First-principles data

substitutional H on an O site (H_O) in low-density amorphous InGaZnO4 (4.75 g/cm³) | DFT-HSE06 (remark: a learned potential made the glass; not checked against measurements; the RPA puts such levels lower in energy; some of its traps are shallow in r2SCAN, and may ionise in a larger cell) | σ of ε(+1/-1) over sites 0.26 eV | standard deviation of the (+1/-1) charge transition level over sites, after any downhill hop in each charge state 0.26 eV